Computed values

CuMnO3 in Im-3, cubic by DFT (r2SCAN) => enthalpy of formation -1.41 eV atom⁻¹
Ta2VB4C in P63/mmc, hexagonal by DFT (r2SCAN) => enthalpy of formation -0.72 eV atom⁻¹
SrAg2GeSe4 in I222 by HSEsol => enthalpy of formation -0.79 eV atom⁻¹
KBiFe2O5 in P3, trigonal by r2SCAN+U => enthalpy of formation -1.59 eV atom⁻¹
Ba2CdP2 in Cmc21 by DFT (r2SCAN) => enthalpy of formation -1.08 eV atom⁻¹
germanium selenide in Cmcm, orthorhombic by r2SCAN+rVV10 => enthalpy of formation -0.16 eV atom⁻¹; vs experimental value: GeSe (Pnma): formation enthalpy -0.261 eV/atom (298.15 K, fluorine combustion calorimetry)
Mo5GeB2 in I4/mcm, tetragonal by DFT (r2SCAN) => enthalpy of formation -0.31 eV atom⁻¹
EuAuIn in Pnma by DFT-PBE => enthalpy of formation -0.70 eV atom⁻¹
yttrium oxysulfide in P63/mmc, hexagonal by DFT (r2SCAN) => enthalpy of formation -3.50 eV atom⁻¹
Pd4Al3Si in R3, rhombohedral by DFT (r2SCAN) => enthalpy of formation -0.82 eV atom⁻¹
W2NiB2 in Immm by DFT-PBE => enthalpy of formation -0.44 eV atom⁻¹
Ba3MoO6 in P21/c by DFT (r2SCAN) => enthalpy of formation -2.79 eV atom⁻¹
CaZn2 in I41/amd, tetragonal by DFT (r2SCAN) => enthalpy of formation -0.28 eV atom⁻¹; vs experimental value: CaZn2 (Imma): formation enthalpy -22.5 kcal/mol (298 K)
RaBaSiS4 in Pnma, orthorhombic by r2SCAN+rVV10 => enthalpy of formation -1.90 eV atom⁻¹
Hf2CoNi in Fm-3m, cubic by DFT (r2SCAN) => enthalpy of formation -0.37 eV atom⁻¹
LaCrTeO6 in P-31c, trigonal by r2SCAN+rVV10 => enthalpy of formation -2.40 eV atom⁻¹
K7Mn2O6I3 in Cm, monoclinic by DFT (r2SCAN) => enthalpy of formation -1.84 eV atom⁻¹
Bi4SnTe7 in P-3m1, trigonal by optB86b-vdW => enthalpy of formation -0.24 eV atom⁻¹; vs experimental value: formation enthalpy -255.8 kJ/mol (298 K, EMF)
Nd3(OH)9·4H2O in Pm, monoclinic by r2SCAN+rVV10 => enthalpy of formation -1.69 eV atom⁻¹
YHf4Ga4As in Pmmn, orthorhombic by DFT (r2SCAN) => enthalpy of formation -0.81 eV atom⁻¹
TmScTeS2 in C2/m, monoclinic by DFT (r2SCAN) => enthalpy of formation -2.03 eV atom⁻¹
RaBaBr4 in I41/amd, tetragonal by r2SCAN+rVV10 => enthalpy of formation -2.51 eV atom⁻¹
RhSn4 in R-3m, rhombohedral by DFT (r2SCAN) => enthalpy of formation -0.15 eV atom⁻¹
NaCaIr2As2 in P21, monoclinic, no spin by DFT (r2SCAN) => enthalpy of formation -0.57 eV atom⁻¹